Calculated properties

HSE06+D3 predicts that MgHg(SH)SCl (P21/m, No. 11) has a calculated band-gap energy of 2.5 eV.

DFT (r2SCAN) predicts that the copper vanadium oxide CuV3O9 (P-6c2, No. 188) has a calculated band-gap energy of 1.1 eV.

r2SCAN+D4 predicts that tetragonal bismuth oxybromide has a net magnetic moment μ of 0.0 Bohr magnetons per atom.

DFT (r2SCAN) gives the nickel hafnium telluride NiHf6Te8 (R-3, No. 148) a modulus of rigidity (G) of 11 GPa and an elastic modulus (E) of 29 GPa.

r2SCAN+rVV10 predicts that Cu2In3 (I4/mmm) has a net magnetic moment μ of 0.0 Bohr magnetons per atom.

r2SCAN+rVV10 predicts that Na17Li3H2(CH3)2(CN2)8 (P1, No. 1) has a single-particle level of the hole polaron measured from the VBM of 3.04 eV and an energy gain upon hole self-trapping of 1.59 eV.

DFT (r2SCAN) gives NaSnGe4N7 (P31c, No. 159) (non-spin-polarized) a V/N of 12 Å³ per atom.

DFT (r2SCAN) predicts that the scandium titanium carbide Sc3Ti3C5 (Cm, No. 8) has a V/N of 13 Å³ per atom.

HSE06+D3 gives ordered Cs4Ta0.5Nb0.5AsS3 (P1, No. 1) a calculated band-gap energy of 2.6 eV.

DFT (r2SCAN) gives the (201) surface of BaSrScGaSnO3 (P4/nmm) an E_surf of 0.7 J/m^2.

DFT (r2SCAN) gives PbCeGe2O8 (I-4, No. 82) a mass density of 7.32 g cm⁻³, an energy above the lowest-energy combination of other phases of 72 meV per atom and a cohesive energy (E_coh) of 5.12 eV/atom.

r2SCAN+rVV10 predicts that the neodymium zinc iodide Nd5Zn4I (P4/mmm, No. 123) (remark: 4f moments left out; the magnetic order is undecided) has a net magnetic moment μ of 0.1 Bohr magnetons per atom.